Computed values

| formula | space group | system | method | result |
|---|---|---|---|---|
| Nb3SeTe8 | C2/m | - | rVV10 | DOS within ~0.4 eV of EF 0.725 states/eV per atom |
| SrMgAg2In2 | C2/m | - | r2SCAN | DOS within ~0.4 eV of EF 0.385 states/eV per atom |
| Mg2LaYZn4In2 | C222 | - | PBEsol | DOS within ~0.4 eV of EF 0.530 states/eV per atom; shear modulus (VRH average) 34.48 GPa; VRH Young's modulus 88.23 GPa; largest normal-mode wavenumber at the simulation cell's Brillouin-zone center 270.1 cm-1; ΔH_mix relative to MgLaZn2In (I-4m2) and MgYZn2In (I-4m2) 1.856 meV atom⁻¹; Poisson's ratio (Voigt–Reuss–Hill average) 0.280 |
| BaIr2As2 | I4/mmm | - | LDA | DOS within ~0.4 eV of EF 0.500 states/eV per atom |
| Sn2PbGeSe8 | P2/m | +3% shear deformation between [100] and [010] | rVV10 | DOS within ~0.4 eV of EF 0.554 states/eV per atom; E_strained − E_unstrained 1.526 meV atom⁻¹; shear stress τ 0.603 GPa |
| Nb2Rh2In | I4/mmm | - | PBEsol | DOS within ~0.4 eV of EF 0.831 states/eV per atom; largest normal-mode wavenumber at the simulation cell's Brillouin-zone center 248.1 cm-1 |
| Ga5In3N6As2 | P3m1 | - | r2SCAN-L | DOS within ~0.4 eV of EF 0.105 states/eV per atom |
| TiAu4 | I4/m | - | PBEsol | DOS within ~0.4 eV of EF 0.740 states/eV per atom; largest normal-mode wavenumber at the simulation cell's Brillouin-zone center 222.6 cm-1 |
| ScTaGa | P4/nmm | - | SG4 | DOS within ~0.4 eV of EF 0.731 states/eV per atom |
| PdCuSn4 | P4/mmm | - | OFR2 | DOS within ~0.4 eV of EF 0.407 states/eV per atom |
| CrNi4 | I4/m | - | WC | DOS within ~0.4 eV of EF 1.350 states/eV per atom |
| Y6In2GaP3 | C2/m | - | PBEsol | DOS within ~0.4 eV of EF 0.493 states/eV per atom; shear modulus (VRH average) 35.04 GPa; VRH Young's modulus 89.42 GPa; largest normal-mode wavenumber at the simulation cell's Brillouin-zone center 315.1 cm-1; ΔH_mix relative to Y2InP (R-3m) and Y2GaP (R-3m) 10.37 meV atom⁻¹; Poisson's ratio (Voigt–Reuss–Hill average) 0.276 |
| LaLu2Y3Bi6 | C2/m | - | PBEsol | DOS within ~0.4 eV of EF 0.177 states/eV per atom; shear modulus (VRH average) 32.13 GPa; VRH Young's modulus 81.44 GPa; largest normal-mode wavenumber at the simulation cell's Brillouin-zone center 163.0 cm-1; ΔH_mix relative to LaYBi2 (R-3m) and LuYBi2 (R-3m) 9.647 meV atom⁻¹; Poisson's ratio (Voigt–Reuss–Hill average) 0.267 |
| ZrTa3Si4Te4 | I4mm | - | r2SCAN | DOS within ~0.4 eV of EF 0.352 states/eV per atom |
| Ir5Ni | P4/mmm | - | TM | DOS within ~0.4 eV of EF 1.048 states/eV per atom |
| SnGe7C4 | P3m1 | +0.5% uniaxial strain along [11-20] | PBEsol+SOC | DOS within ~0.4 eV of EF 0.156 states/eV per atom |
| Sc2SiO2 | I4/mmm | - | PBEsol | DOS within ~0.4 eV of EF 0.264 states/eV per atom; largest normal-mode wavenumber at the simulation cell's Brillouin-zone center 714.8 cm-1 |
| WTiMo2Te8 | Pmm2 | under 1.5 GPa | rVV10 | DOS within ~0.4 eV of EF 0.475 states/eV per atom |
| BaYLiAg | I4/mmm | - | SCAN+rVV10 | DOS within ~0.4 eV of EF 0.906 states/eV per atom |
| ZrAg4 | I4/m | - | MS0 | DOS within ~0.4 eV of EF 0.417 states/eV per atom |
| SbTe3Se2 | Pm | - | LDA | DOS within ~0.4 eV of EF 0.428 states/eV per atom; largest normal-mode wavenumber at the simulation cell's Brillouin-zone center 162.6 cm-1 |
| Ba6CoNi2Ge3 | Cm | - | HSE06 | DOS within ~0.4 eV of EF 0.471 states/eV per atom; electron spin polarization in an energy window around EF 3.26 % |
| TiAl | Pnma | - | r2SCAN | DOS within ~0.4 eV of EF 0.621 states/eV per atom |
| Pt3Al | I4/mcm | - | r2SCAN | DOS within ~0.4 eV of EF 0.479 states/eV per atom |
| YTeO | Cmce | - | r2SCAN | DOS within ~0.4 eV of EF 0.184 states/eV per atom |
| cubic antiperovskite La3AlN | - | - | r2SCAN | DOS within ~0.4 eV of EF 0.494 states/eV per atom; shear modulus (VRH average) 45.90 GPa; VRH Young's modulus 112.8 GPa; C11 137.8 GPa; C12 35.13 GPa; C44 42.61 GPa |
| HfTa2Zr3N6 | P-6m2 | cell parameters taken from HfTa2Nb3N6 | HISS | DOS within ~0.4 eV of EF 0.274 states/eV per atom |
| CaZnF5 | C2/c | - | HSE06 | DOS within ~0.4 eV of EF 0.357 states/eV per atom |
| HfRu4VN6 | P3m1 | - | TPSS | DOS within ~0.4 eV of EF 0.509 states/eV per atom |
| VZr3Ti2N6 | P-3m1 | - | r2SCAN | DOS within ~0.4 eV of EF 0.479 states/eV per atom |
| Ca2ScSe3 | C2/m | - | HSE06 | DOS within ~0.4 eV of EF 0.324 states/eV per atom |
| Ge2SnTe2S2 | Cm | - | HSE06 | DOS within ~0.4 eV of EF 0.259 states/eV per atom; ΔH_mix relative to Ge2SnTe4 (C2/m) and Ge2SnS4 (C2/m) 44.21 meV atom⁻¹ |